Q: What does DFT (r2SCAN) give for LiSiB3 (R-3m, no. 166)?
A: The compression modulus is 108 GPa.

Task: estimate the DFT (r2SCAN) result for NbNaO2 (P63/mmc, no. 194).
Answer: compression modulus 163 GPa

Task: estimate the DFT (r2SCAN) result for Nb16Ca12Ba3KO48 (Fm-3, no. 202).
Answer: compression modulus 186 GPa

Task: estimate the r2SCAN+U result for Mn4Sr7O13 (P21/c, no. 14).
Answer: compression modulus 91 GPa

Task: estimate the DFT (r2SCAN) result for Be3Au2Pd (P4mm, no. 99).
Answer: compression modulus 154 GPa

Task: estimate the r2SCAN+rVV10 result for ZnSiBi2 (I-42d, no. 122).
Answer: compression modulus 48 GPa

Task: estimate the DFT (r2SCAN) result for BeCaF4 (I41/a, no. 88).
Answer: compression modulus 95 GPa

Q: What does r2SCAN+U give for Ni5Ti3O12 (R3)?
A: The compression modulus is 202 GPa.

Task: estimate the r2SCAN+rVV10 result for SbBr3 (Pnma).
Answer: compression modulus 10 GPa

Q: What does r2SCAN+D4 give for Ge2SiAs (R-3m, no. 166)?
A: The compression modulus is 44 GPa.

Q: What does DFT (r2SCAN) give for Bi3Ba4SiO12 (R-3, no. 148)?
A: The compression modulus is 132 GPa.

Task: estimate the DFT (PBEsol) result for Be12Pt3HfLi2 (Imm2, no. 44).
Answer: compression modulus 152 GPa